Compound	Space group	System	Theory	Remark	Result
Ca3RhCu(100)	Pmmn	12.6-Å-thick slab	HSE06	doubtful	electronic DOS in a window of about ±0.2 eV centered on the Fermi energy 0.500 states/eV per atom
UCu2P2	P-3m1	(11-20) surface, 3.8 Å film	PBEsol	doubtful	electronic DOS in a window of about ±0.2 eV centered on the Fermi energy 1.367 states/eV per atom; largest single-site spin moment (m_max) 1.849 μB
NiSn3(10-10)	P63/m	12.2-Å-thick slab	HSE03	-	electronic DOS in a window of about ±0.2 eV centered on the Fermi energy 0.357 states/eV per atom
L21 Co2MnGa(110)	-	4.0-Å-thick slab	vdW-DF-cx	-	electronic DOS in a window of about ±0.2 eV centered on the Fermi energy 1.246 states/eV per atom; spin polarization P close to the Fermi level -24.38 %; largest single-site spin moment (m_max) 3.204 μB
Ir2Rh(001)	I41/amd	5.7-Å-thick slab	HSE06	-	electronic DOS in a window of about ±0.2 eV centered on the Fermi energy 1.039 states/eV per atom
Ta4WRu(110)	P4/mmm	9.0-Å-thick slab	r2SCAN	-	electronic DOS in a window of about ±0.2 eV centered on the Fermi energy 0.758 states/eV per atom
La3GeN	-	(100)-oriented film, approximately 10 Å thick, indexed in the ordered unit cell, with Lu on the outermost La sites	LDA	-	electronic DOS in a window of about ±0.2 eV centered on the Fermi energy 0.654 states/eV per atom
ScAlGe(100)	P4/nmm	15.4-Å-thick slab	HSE06	-	electronic DOS in a window of about ±0.2 eV centered on the Fermi energy 0.415 states/eV per atom